First-principles data

compound, space group, method, result
monoclinic Zr4AsTe5, No. 12, r2SCAN+rVV10, elastic constant C46 -6.6 GPa
In2MoO4(TeO3)2, P21/c, r2SCAN+rVV10, band gap pressure coefficient -33.1 meV/GPa; calculated band gap volume deformation potential 1.78 eV; hydrostatic bulk modulus 53.9 GPa
orthorhombic Cu5Sb2, No. 72, r2SCAN meta-GGA, interband ε_2 at 3 eV 15; interband ε_2 at 5 eV 7.1
La6AuTe2, P-62m, r2SCAN+rVV10, J_s 0.065 T; P(E_F) 5 %
monoclinic SnFeZnLaO6, No. 7, r2SCAN+U, electron occupation of the 3d subshell per iron atom 5.6; occupied Fe 3d band center relative to the valence band maximum -5.41 eV; electron occupation of the 5s subshell per tin atom 0.6; occupied Sn 5s band center relative to the valence band maximum -6.49 eV; electron occupation of the 5p subshell per tin atom 0.9; occupied Sn 5p band center relative to the valence band maximum -3.81 eV
tetragonal Pu3ScK4O12, No. 87, r2SCAN+U, modulus of the scandium nuclear quadrupole coupling e²Qq/h 15.4 MHz; position of the highest-frequency peak in the scandium NQR spectrum 3.29 MHz
monoclinic NpBa2TlO6, No. 12, HSE06 hybrid DFT, "calculated E_g^dir 2.19 eV; bandgap calculated with spin–orbit coupling (SOC) 1.95 eV; calculated direct gap E_g,dir with spin-orbit coupling included 2.01 eV"
monoclinic TlNaRb2Cl6, No. 14, r2SCAN+rVV10, electron effective mass m* 0.76 m₀
rhombohedral Cr2S3, No. 167, r2SCAN meta-GGA, shortest Cr–S bond length 2.39 Å
monoclinic SrKPTe4, No. 11, r2SCAN+rVV10, V/N 36.2 Å^3/atom
trigonal Ti4CNS2, No. 164, r2SCAN meta-GGA, spectral reflectance R(λ) at 450 nm 37 %; spectral reflectance R(λ) at 550 nm 52 %; spectral reflectance R(λ) at 633 nm 52 %; spectral reflectance R(λ) at 650 nm 52 %
GdBiO2Br2, P4mm, r2SCAN+rVV10 shifted to the HSE06 gap, "energy at which direct absorption first reaches 1 per micrometre 3.83 eV; calculated E_onset − E_g 0.50 eV; energy at which direct absorption first reaches 10 per micrometre 4.54 eV; direct absorption coefficient at 589 nm 0.00 per μm; ideal solar cell efficiency η (thickness L = 0.5 μm, direct absorption) 0.3 %"